DFT results

Task: estimate the HISS result for a Ge dangling bond (backed by two Ge and one Si) with added OH near the interface of SiO2 on relaxed Si0.25Ge0.75(001) (0.5 Å into the Si0.25Ge0.75 from interface 2) (remark: one site in one model; a metastable level in HSE06; a lower structure may be missing; the passivant doesn't stay bonded at the defect; the defect moves or rebonds away from this site; its rebonding leaves an atom further out short of a bond; its depth differs with its charge; the same calculation in HSE06 missed its lab check).
Answer: E$_t$ − E$_v$ (-1/-2), Si$_{0.25}$Ge$_{0.75}$ 0.99 eV